{"compound": "yttrium cobalt boride (YCo2B2)", "space_group": "No. 139", "method": "HSE06", "computed band gap Eg [eV]": 0.0}